Calculated properties

According to MACE-MPA-0 (machine-learned potential), Ta<sub>2</sub>Sb (tantalum antimonide) (space group P6<sub>3</sub>/mmc) has a formation energy from the elements of 0.21 eV per atom.

At the PBEsol level, HfTiC2 (space group P4/mmm) shows a formation energy from the elements of -0.88 eV per atom.

At the r2SCAN level, TiNiSi<sub>2</sub> (titanium nickel silicide) (space group Pmn2<sub>1</sub>) shows a formation energy from the elements of -0.54 eV per atom.

At the AM05 level, Pb3LaTa3O12 (space group R3m) shows a formation energy from the elements of -2.48 eV per atom.

At the PBE level, CuPt-ordered InAs<sub>0.5</sub>Sb<sub>0.5</sub> shows a formation energy from the elements of -0.16 eV per atom.

According to rVV10, W<sub>2</sub>SnReS<sub>8</sub> (tungsten tin rhenium sulfide) (space group P3m1) has a formation energy from the elements of -0.52 eV per atom.

At the PBE level, Sr<sub>2</sub>HfTiO<sub>6</sub> (strontium hafnium titanium oxide) (space group Amm2) (remark: doubtful: it includes the strain energy of another functional's geometry) shows a formation energy from the elements of -3.25 eV per atom.

At the revTPSS level, AgCu<sub>7</sub>O<sub>4</sub> (silver copper oxide) (space group C2/m) (remark: doubtful: it includes the strain energy of another functional's geometry) shows a formation energy from the elements of -0.20 eV per atom.

According to PET-OMat-S (machine-learned potential), As<sub>2</sub>BGa<sub>2</sub>Sb (space group Cm) has a formation energy from the elements of 0.00 eV per atom.

According to LDA, Ti<sub>4</sub>TaC<sub>5</sub> (titanium tantalum carbide) (space group I4/mmm) has a formation energy from the elements of -0.90 eV per atom.

At the SevenNet-0 (machine-learned potential) level, SnSi<sub>2</sub> (tin silicide) (space group I4/mmm) shows a formation energy from the elements of 0.31 eV per atom.

According to PBEsol, ordered Cd<sub>0.25</sub>Zn<sub>0.75</sub>O (space group Cm) has a formation energy from the elements of -1.35 eV per atom.

According to MACE-MPA-0 (machine-learned potential), HfWSi (space group F-43m) has a formation energy from the elements of 0.52 eV per atom.

According to LAK, GeBiInSe4 (space group I-4m2) (remark: doubtful: it includes the strain energy of another functional's geometry) has a formation energy from the elements of -0.19 eV per atom.

According to PET-OMAD-S (machine-learned potential), CdAs (cadmium arsenide) (space group P6<sub>3</sub>/mmc) has a formation energy from the elements of 0.16 eV per atom.

At the PET-OMAD-S (machine-learned potential) level, Al4N2AsSb (space group P-42m) shows a formation energy from the elements of -0.47 eV per atom.

According to PBE+U, Mn3NiP4O16 (space group Pm) has a formation energy from the elements of -2.33 eV per atom.

At the PET-OMat-S+D3(BJ) (machine-learned potential) level, HgSnS<sub>3</sub> (mercury tin sulfide) (space group R-3) shows a formation energy from the elements of -0.39 eV per atom.

According to SevenNet-0 (machine-learned potential), Fe2CoNi5 (space group Pmmm) has a formation energy from the elements of -0.03 eV per atom.

According to MACE-MPA-0 (machine-learned potential), NiC3P4 (space group I-42m) has a formation energy from the elements of 0.35 eV per atom.

According to LDA, MnCoP (manganese cobalt phosphide) (space group Pnma) (remark: doubtful: it includes the strain energy of another functional's geometry) has a formation energy from the elements of -0.71 eV per atom.

At the PBE level, PdAuSn<sub>4</sub>Sb<sub>4</sub> (palladium gold tin antimonide) (space group C222) shows a formation energy from the elements of -0.04 eV per atom.

According to PBEsol, FSbSe<sub>2</sub> (space group Amm2) has a formation energy from the elements of -0.46 eV per atom.

According to r2SCAN, InGaS<sub>3</sub> (indium gallium sulfide) (space group R32) has a formation energy from the elements of -0.69 eV per atom.

At the PBE level, intermetallic Fe<sub>3</sub>Co<sub>2</sub>Mn (space group P4/mmm) shows a formation energy from the elements of 0.01 eV per atom.

According to PW91, AuSn8Sb (space group C222) (remark: doubtful: it includes the strain energy of another functional's geometry) has a formation energy from the elements of 0.04 eV per atom.

At the MACE-MPA-0 (machine-learned potential) level, CdCuGa<sub>4</sub>O<sub>8</sub> (cadmium copper gallium oxide) (space group F-43m) shows a formation energy from the elements of -1.68 eV per atom.

At the revPBE level, intermetallic Cu<sub>6</sub>InSn (space group Pmm2) (remark: doubtful: it includes the strain energy of another functional's geometry) shows a formation energy from the elements of 0.25 eV per atom.

At the LDA level, intermetallic RuPd (space group P4/mmm) (remark: doubtful: it includes the strain energy of another functional's geometry) shows a formation energy from the elements of 0.28 eV per atom.

According to LDA, MgIn2GeO6 (space group P-6m2) has a formation energy from the elements of -2.06 eV per atom.

At the r2SCAN+rVV10 level, In<sub>3</sub>NSb<sub>2</sub> (space group Immm) (remark: doubtful: it includes the strain energy of another functional's geometry) shows a formation energy from the elements of 0.12 eV per atom.

According to rev-vdW-DF2, AlB7N8 (space group P-6m2) (remark: doubtful: it includes the strain energy of another functional's geometry) has a formation energy from the elements of -0.98 eV per atom.